DFT results

Compound, Space group, Method, Refractive index at 589 nm for light polarized along b, Principal refractive index at 589 nm (axis inclined 38° to c), Principal refractive index at 589 nm (38° from a)
monoclinic MoLi₂OF₅, Cm, r2SCAN+U shifted to the HSE06 gap, 1.62, 1.63, 1.92